gas-phase dissociative electron attachment e⁻ + PhCOOH → C7H5O (SMILES O=[C]c1ccccc1) + OH⁻, parent molecule: benzoic acid / r2SCAN-D4//ωB97X-D3(BJ) (remark: not checked against measurements) / thermochemical threshold at 0 K 2.92 eV
PO2⁻ + Br dissociation channel of electron attachment to an isolated PO2Br molecule / B2GP-PLYP-D3(BJ)//ωB97X-D3(BJ) (remark: not checked against measurements) / thermochemical threshold at 0 K -0.56 eV
SiCl(OH)2⁻ + Cl dissociation channel of electron attachment to an isolated SiCl2(OH)2 molecule / ωB97M-V//ωB97X-D3(BJ) (remark: not checked against measurements) / thermochemical threshold at 0 K 2.84 eV
gas-phase dissociative electron attachment e⁻ + CH3CF=CH2 → CH3CFCH⁻ (as loosely held pieces) + H, parent molecule: 2-fluoropropene / PBE0-D3(BJ)//ωB97X-D3(BJ) (remark: not checked against measurements) / thermochemical threshold at 0 K 2.98 eV
dissociative electron capture by gaseous GeClBr3 to give GeBr3 + Cl⁻ / r2SCAN-D4//ωB97X-D3(BJ) (remark: not checked against measurements) / thermochemical threshold at 0 K -0.03 eV
gas-phase dissociative electron attachment e⁻ + AlMe2(iPr) → AlMe2 + iPr⁻ / r2SCAN-D4//ωB97X-D3(BJ) (remark: not checked against measurements) / thermochemical threshold at 0 K 3.15 eV
gas-phase dissociative ionization e⁻ + WO(NMe2) → WO + NMe2⁺ + 2 e⁻ / r2SCAN-D4//ωB97X-D3(BJ) (remark: not checked against measurements; a ground state's spin is unsure; the ion is taken intact, though it has a lower isomer) / thermochemical threshold at 0 K 12.48 eV
gas-phase dissociative electron attachment e⁻ + Sb(OMe)2 → Sb(OMe) + OCH3⁻ / r2SCAN-D4//ωB97X-D3(BJ) (remark: not checked against measurements) / thermochemical threshold at 0 K 1.30 eV
gas-phase dissociative ionization e⁻ + MoCl5(SMe) → MoCl4(SMe)⁺ (rearranged) + Cl + 2 e⁻ / B2GP-PLYP-D3(BJ)//ωB97X-D3(BJ) (remark: not checked against measurements) / thermochemical threshold at 0 K 9.95 eV
TaH2⁻ + H dissociation channel of electron attachment to an isolated TaH3 molecule / B2GP-PLYP-D3(BJ)//ωB97X-D3(BJ) (remark: not checked against measurements; a ground state's spin is unsure; spin-contaminated) / thermochemical threshold at 0 K 2.34 eV
gas-phase dissociative electron attachment e⁻ + CF3C≡CF → C3F3 + F⁻, parent molecule: tetrafluoropropyne / ωB97M-V//ωB97X-D3(BJ) (remark: not checked against measurements) / thermochemical threshold at 0 K 1.65 eV
the gas-phase dissociative ionization e⁻ + LaS → La + S⁺ + 2 e⁻ / r2SCAN-D4//ωB97X-D3(BJ) (remark: not checked against measurements; includes a large, rough spin-orbit shift; an atom's spin-orbit lowering may be too small) / thermochemical threshold at 0 K 16.08 eV
gas-phase ion-pair formation e⁻ + SH(OiPr) → S(OiPr)⁺ + H⁻ + e⁻ / r2SCAN-D4//ωB97X-D3(BJ) (remark: not checked against measurements) / thermochemical threshold at 0 K 10.67 eV
gas-phase ion-pair formation e⁻ + SiCl2(NHtBu) → SiCl(NHtBu)⁺ + Cl⁻ + e⁻ / PBE0-D3(BJ)//ωB97X-D3(BJ) (remark: not checked against measurements) / thermochemical threshold at 0 K 7.59 eV
gas-phase electron–AgCl(CO) collision process yielding the Ag(CO)⁺ fragment ion, a neutral Cl atom and 2 free electrons / B2GP-PLYP-D3(BJ)//ωB97X-D3(BJ) (remark: not checked against measurements) / thermochemical threshold at 0 K 10.70 eV
dissociative electron capture by gaseous SeO2Br2 to give SeOBr2 + O⁻ / B2GP-PLYP-D3(BJ)//ωB97X-D3(BJ) (remark: not checked against measurements) / thermochemical threshold at 0 K 0.82 eV
gas-phase reaction e + SOF4 → SOF3 + F⁺ + 2e / r2SCAN-D4//ωB97X-D3(BJ) (remark: not checked against measurements) / thermochemical threshold at 0 K 21.06 eV
the gas-phase dissociative electron attachment e⁻ + CH2FO → HCOF⁻ + H, parent molecule: fluoromethoxy radical / B2GP-PLYP-D3(BJ)//ωB97X-D3(BJ) (remark: not checked against measurements) / thermochemical threshold at 0 K 0.95 eV
EI fragmentation pathway AsBr + e⁻ → As⁺ + Br + 2e⁻ (gas phase) / B2GP-PLYP-D3(BJ)//ωB97X-D3(BJ) (remark: not checked against measurements; an atom's spin-orbit lowering may be too small) / thermochemical threshold at 0 K 12.27 eV
electron-impact fragmentation of VO(NH2)3 gas into the positive ion VO(NH2)2⁺ and the negative ion NH2⁻ / ωB97M-V//ωB97X-D3(BJ) (remark: not checked against measurements) / thermochemical threshold at 0 K 10.26 eV
neutral loss of OH on electron ionization of gaseous CoO(OH) (products: CoO⁺ + OH + 2 e⁻) / PBE0-D3(BJ)//ωB97X-D3(BJ) (remark: not checked against measurements) / thermochemical threshold at 0 K 12.51 eV
gas-phase electron–AlH2Br collision process yielding the AlH2⁺ fragment ion, a neutral Br atom and 2 free electrons / CCSD(T)//ωB97X-D3(BJ) (remark: not checked against measurements) / thermochemical threshold at 0 K 11.52 eV
the gas-phase dissociative ionization e⁻ + SF2 → SF⁺ + F + 2 e⁻ / ωB97M-V//ωB97X-D3(BJ) (remark: not checked against measurements) / thermochemical threshold at 0 K 14.03 eV
gas-phase dissociative ionization e⁻ + HfCl(OMe) → HfCl + OCH3⁺ (rearranged) + 2 e⁻ / ωB97M-V//ωB97X-D3(BJ) (remark: not checked against measurements; the spin-orbit correction may lower a closed shell slightly too much) / thermochemical threshold at 0 K 12.49 eV